1. Mg/Si co-doped zinc-blende Al$_{0.75}$Sc$_{0.25}$N (2.08% Mg and 2.08% Si, as fractions of cation sites), fully relaxed Al$_{34}$Sc$_{12}$SiMgN$_{48}$ supercell, one special quasi-random structure: r²SCAN+rVV10 effective coordination number of Al 4.0, mean bond length of Al 1.906 Å, effective coordination number of Sc 4.0, mean bond length of Sc 2.064 Å, effective coordination number of Mg 4.0, mean bond length of Mg 2.048 Å
2. layered hexagonal (held flat) AlN with Si on 8.33% of the cation sites and C on 8.33% of the anion sites, stress-free, one quasi-random Al44Si4C4N44 cell: r²SCAN+rVV10 effective coordination number of Al 4.6, mean bond length of Al 1.948 Å, effective coordination number of Si 4.1, mean bond length of Si 1.837 Å, effective coordination number of N 4.5, mean bond length of N 1.938 Å
3. Al-doped tetragonal (P42/nmc) ZrO$_{2}$ with Al on 12.5% of cation sites and compensating vacancies on 3.12% of O sites, in-plane lattice fixed to the polar phase's (111) plane at +2% biaxial strain, most stable orientation of this phase, one Zr$_{28}$Al$_{4}$O$_{62}$ special quasirandom structure: r²SCAN+rVV10 (remark: the tetragonal cell is distorted, and is tetragonal only on average) effective coordination number of Al 4.4, mean bond length of Al 1.838 Å, effective coordination number of Zr 6.4, mean bond length of Zr 2.145 Å, effective coordination number of O 3.0, mean bond length of O 2.091 Å
4. Be/Sn co-doped zinc-blende AlN (8.33% Be and 8.33% Sn, as fractions of cation sites), fully relaxed Al$_{40}$Be$_{4}$Sn$_{4}$N$_{48}$ supercell, one special quasi-random structure: r²SCAN+rVV10 effective coordination number of Al 4.0, mean bond length of Al 1.891 Å, effective coordination number of Sn 4.0, mean bond length of Sn 2.040 Å, effective coordination number of Be 3.9, mean bond length of Be 1.829 Å
5. Sr/Ge co-doped zinc-blende AlN (4.17% Sr and 4.17% Ge, as fractions of cation sites), fully relaxed Al$_{44}$Sr$_{2}$Ge$_{2}$N$_{48}$ supercell, one special quasi-random structure: r²SCAN+rVV10 effective coordination number of Al 4.0, mean bond length of Al 1.896 Å, effective coordination number of Ge 4.0, mean bond length of Ge 1.884 Å, effective coordination number of Sr 4.0, mean bond length of Sr 2.312 Å
6. antipolar o-Hf$_{0.5}$Zr$_{0.5}$O$_{2}$ (Pbca) doped with 6.25 cat.% Al and with F on 3.12% of the anion sites, fully relaxed Hf$_{15}$Zr$_{15}$Al$_{2}$O$_{62}$F$_{2}$ supercell, one special quasi-random structure: r²SCAN+rVV10 effective coordination number of Al 5.8, mean bond length of Al 1.955 Å, effective coordination number of Hf 6.8, mean bond length of Hf 2.129 Å, effective coordination number of Zr 6.8, mean bond length of Zr 2.145 Å
7. Zn/Ge co-doped zinc-blende AlN (12.5% Zn and 12.5% Ge, as fractions of cation sites), fully relaxed Al$_{36}$Zn$_{6}$Ge$_{6}$N$_{48}$ supercell, one special quasi-random structure: r²SCAN+rVV10 effective coordination number of Al 4.0, mean bond length of Al 1.887 Å, effective coordination number of Ge 3.9, mean bond length of Ge 1.871 Å, effective coordination number of Zn 3.9, mean bond length of Zn 2.015 Å